Simulation summary

According to DD-r2SCAN, Cr replacing La in hexagonal La2O3 (space group P-3m1) (N↑ − N↓ equivalent to 5 μB at q = -2 and 4 μB at q = -3) (remark: one charge is never the lowest (negative U); the spin is unsure; it has rearranged away from the named sites; such values missed their lab check) has a vertical photoionization energy (electron release from charge -3) of 1.67 eV.
At the HISS level, N replacing O in monoclinic ZrO2 (space group P2_1/c) (O site, CN = 3 (Zr), d_avg = 2.09 Å, M = 0 μB (q = +5), 1 μB (q = +4)) (remark: it has rearranged away from the named sites; an unsure charge correction; the host also self-traps holes; such values missed their lab check) shows a vertical photoionization energy (hole release from charge +5) of 2.75 eV.
At the r2SCAN meta-GGA level, Sb replacing Y in cubic Y2O3 (Y site, CN = 6 (O), d_avg = 2.28 Å, M = 1 μB (q = -1), 0 μB (q = -2)) (remark: one charge is never the lowest (negative U); such energies were too low in their lab check) shows a vertical photoionization energy (electron release from charge -2) of 2.17 eV.
At the DD-r2SCAN level, H in an interstitial position complexed with an O self-interstitial in bixbyite In2O3 (space group Ia-3) (N↑ − N↓ equivalent to 1 μB at q = 0 and 0 μB at q = -1) (remark: one charge is never the lowest (negative U); such values missed their lab check) shows a vertical photoionization energy (electron release from charge -1) of 2.63 eV.